Within DFT-PBEsol, the point defect V_{Rb}× in RbMnSb in P4/nmm (-1.5% biaxial strain in the (001) plane of the ordered structure, 24-atom supercell, referenced to the pure elements) is found to have a defect formation energy of 1.19 eV. Within DFT-r2SCAN, the point defect V_{Fe}× in R-phase BiFeO₃ (relative to the pure elements, supercell of 30 atoms) (remark: doubtful: it includes the strain energy of another functional's geometry) is found to have a defect formation energy of 5.62 eV. The point defect V_{O}× (next to 2 Sb and 1 Ta) in TaSbO₅ in Pm (relative to the pure elements, supercell of 28 atoms) was studied in DFT-PBE (remark: doubtful: it includes the strain energy of another functional's geometry), where its defect formation energy equals 3.16 eV. Within MACE-MPA-0 (machine-learned potential), the point defect V_{O}× (site 1 of 6) in CuZnO₂ in P3m1 (relative to the pure elements, supercell of 48 atoms) is found to have a defect formation energy of 1.71 eV.